{"formula": "MgInPSe", "sg": "Pmn2_1", "xc": "a search for surface states (r²SCAN+rVV10)", "calculated part of the gap that surface states fill [eV]": 0.03, "calculated reach of filled surface states into the gap [eV]": 0.03, "calculated reach of empty surface states into the gap [eV]": 0.00}
{"formula": "MgBe3Te4", "sg": "P6_3mc", "xc": "a search for surface states (r²SCAN+rVV10)", "remark": "may differ on a face or cut of like energy", "calculated part of the gap that surface states fill [eV]": 0.26, "calculated reach of filled surface states into the gap [eV]": 0.00, "calculated reach of empty surface states into the gap [eV]": 0.26}
{"formula": "Be3WN4", "sg": "P-43m", "xc": "a search for surface states (r²SCAN)", "remark": "may differ on a face or cut of like energy; a learned potential puts a cut that couldn't be used 0.51 J/m² lower", "calculated part of the gap that surface states fill [eV]": 1.13, "calculated reach of filled surface states into the gap [eV]": 0.71, "calculated reach of empty surface states into the gap [eV]": 0.42}
{"formula": "tin(IV) sulfate (Sn(SO4)2)", "sg": "P2_1/c", "xc": "a search for surface states (r²SCAN)", "remark": "may differ on a face or cut of like energy", "calculated part of the gap that surface states fill [eV]": 0.34, "calculated reach of filled surface states into the gap [eV]": 0.29, "calculated reach of empty surface states into the gap [eV]": 0.05}